| formula | symmetry | case | theory | remark | result |
|---|---|---|---|---|---|
| Mn2Ge | I4/mmm | - | hybrid DFT (HSE06) | - | magnetic moment per atom 2.7 μ_B/atom |
| RhCo2 | P4/nmm, tetragonal | (001)-oriented surface, 10.4 Å film | DFT (LDA) | - | magnetic moment per atom 1.2 μ_B/atom |
| Ni7PtAl4 | Pm, monoclinic | - | EAM (force field) | - | S-wave velocity of the polycrystalline material 2.024 km/s; Debye temperature from elastic constants 289.6 K |
| GaAlAs2 | Imm2, orthorhombic | (100)-oriented surface, 9.3 Å film | DFT (LDA) | doubtful | density of electronic states g(E) within roughly 0.2 eV on either side of the Fermi level 0.178 states/eV per atom |